[optB88-vdW//r2SCAN+rVV10] W(110)-(2×1)-O (0.5 ML, threefold hollow sites), bis(ethylcyclopentadienyl)ruthenium adsorbed on a full inhibitor layer of butanethiol (bound by BuSH → C4H9S* + ½ H2; 5.3 per nm²), simulation cell cross-section 1.70 nm² (remark: not checked against measurements): molecular adsorption energy (negative if bound) = -0.82 eV
[rev-vdW-DF2//r2SCAN+rVV10] bare TiN(100), tricarbonyl(trimethylenemethane)ruthenium adsorbed on a full inhibitor layer of 1,2-ethanedithiol (bound by ethanedithiol → C2H5S2* + ½ H2; 3.4 per nm²), less one molecule per cell,, 1.78 nm² cell (remark: not checked against measurements; the reference layer relaxed to a lower form): molecular adsorption energy (negative if bound) = -0.72 eV
[r2SCAN+rVV10] SiOCH, modeled as methylated amorphous SiO2 with 2.8 Si-CH3 and 1.4 OH per nm², tricarbonyl(trimethylenemethane)ruthenium adsorbed on a full inhibitor layer of 1,3-diisopropylimidazol-2-ylidene (bound by IiPr + H* → C9H17N2*; 0.7 per nm²), simulation cell cross-section 1.45 nm² (remark: not checked against measurements; one patch of a glass that a learned potential made; the slab may have a lower form): molecular adsorption energy (negative if bound) = -0.55 eV
[optB88-vdW//r2SCAN+rVV10] bare Ru(0001), RuO4 adsorbed on a full inhibitor layer of 1-hexyne (bound by BuCCH → C6H9* + ½ H2; 6.3 per nm²), 1.57 nm² cell (remark: not checked against measurements; its electronic state is in doubt; the adsorbed precursor is ionized, so this holds only at about one per cell): molecular adsorption energy (negative if bound) = -0.88 eV
[optB88-vdW//r2SCAN+rVV10] hydroxylated monoclinic HfO2(-111) surface with 2.3 terminal and 2.3 bridging OH groups per nm², bis(ethylcyclopentadienyl)ruthenium adsorbed, simulation cell cross-section 1.31 nm² (remark: not checked against measurements): molecular adsorption energy (negative if bound) = -1.16 eV